Computed values

Ta₄Ni₇Ir [C2/m]
functional: DFT-HSE06
volume: 13.1 Å³/atom

MoAlSi [Fdd2]
functional: optB88-vdW
volume: 14.5 Å³/atom